When the Ge₅Si(010) surface (Imm2, orthorhombic) (12.1 Å slab, dangling bonds saturated with H) is calculated with WC (remark: doubtful: it includes the strain energy of another functional's geometry), the excess energy per unit surface area vs. the bulk and free H₂ molecules is 0.256 J/m2.
When the (110) surface of diamond cubic Si (Fd-3m) (9.6 Å film, hydrogen-capped) is calculated with LDA, the excess energy per unit surface area vs. the bulk and free H₂ molecules is 0.040 J/m2.
We ran SevenNet-0 (machine-learned potential) on the 2H-Ge(0001) surface (13.2 Å slab, dangling bonds saturated with H) and found that its excess energy per unit surface area vs. the bulk and free H₂ molecules is 0.052 J/m2.
When the SnSi₂Ge₃(010) surface (Imm2, orthorhombic) (6.1 Å slab, dangling bonds saturated with H) is calculated with PET-OMat-S (machine-learned potential), the excess energy per unit surface area vs. the bulk and free H₂ molecules is 0.157 J/m2.
We ran PBEsol on the ordered Si₀.₅Sn₀.₅(101̄1) surface (R3̄m, rhombohedral) (7.1 Å slab, dangling bonds saturated with H) and found that its excess energy per unit surface area vs. the bulk and free H₂ molecules is 0.332 J/m2.
We ran PBEsol on the Si₅C(100) surface (I4̄m2, tetragonal) (7.1 Å slab, dangling bonds saturated with H) and found that its excess energy per unit surface area vs. the bulk and free H₂ molecules is -0.298 J/m2.
We ran PET-MAD-S 1.6 (machine-learned potential) on the ordered Sn₀.₁₂₅Si₀.₈₇₅(010) surface (Cmm2, orthorhombic) (9.5 Å slab, dangling bonds saturated with H) and found that its excess energy per unit surface area vs. the bulk and free H₂ molecules is 0.456 J/m2.
We ran r2SCAN+D4 on the 2H-SiC(101̄0) surface (P6₃mc, hexagonal) (5.3 Å slab, dangling bonds saturated with H) (remark: doubtful: it includes the strain energy of another functional's geometry) and found that its excess energy per unit surface area vs. the bulk and free H₂ molecules is 0.151 J/m2.
We ran PBE on the zinc-blende Sn₀.₅Ge₀.₅(110) surface (8.8 Å slab, dangling bonds saturated with H) and found that its excess energy per unit surface area vs. the bulk and free H₂ molecules is 0.413 J/m2.
We ran PBE on the ordered Si₀.₅Ge₀.₅(010) surface (Cm, monoclinic) (5.9 Å slab, dangling bonds saturated with H) (remark: doubtful: it includes the strain energy of another functional's geometry) and found that its excess energy per unit surface area vs. the bulk and free H₂ molecules is 0.237 J/m2.
We ran optB88-vdW on the (10-11) surface of lonsdaleite (C) (P63/mmc) (4.8 Å film, hydrogen-capped) (remark: doubtful: it includes the strain energy of another functional's geometry) and found that its excess energy per unit surface area vs. the bulk and free H₂ molecules is -0.658 J/m2.
We ran PBEsol on the SnGeSi(001) surface (C2/m, monoclinic) (10.6 Å slab, dangling bonds saturated with H) and found that its excess energy per unit surface area vs. the bulk and free H₂ molecules is 0.566 J/m2.
When the ordered Ge₀.₄Si₀.₆(100) surface (C2/m, monoclinic) (11.4 Å slab, dangling bonds saturated with H) is calculated with PET-OMat-S (machine-learned potential), the excess energy per unit surface area vs. the bulk and free H₂ molecules is 0.229 J/m2.
We ran PET-MAD-S 1.6+D3(BJ) (machine-learned potential) on the ordered Sn₀.₅Ge₀.₂₅Si₀.₂₅(112̄0) surface (R3m, rhombohedral) (8.6 Å slab, dangling bonds saturated with H) and found that its excess energy per unit surface area vs. the bulk and free H₂ molecules is 0.553 J/m2.
We ran optB86b-vdW on the Si₃GeSn₂(100) surface (Imm2, orthorhombic) (8.2 Å slab, dangling bonds saturated with H) (remark: doubtful: it includes the strain energy of another functional's geometry) and found that its excess energy per unit surface area vs. the bulk and free H₂ molecules is 0.336 J/m2.
When the ordered Ge₀.₇₅Si₀.₂₅(100) surface (P4̄m2, tetragonal) (5.9 Å slab, dangling bonds saturated with H) is calculated with LDA (remark: doubtful: it includes the strain energy of another functional's geometry), the excess energy per unit surface area vs. the bulk and free H₂ molecules is 0.144 J/m2.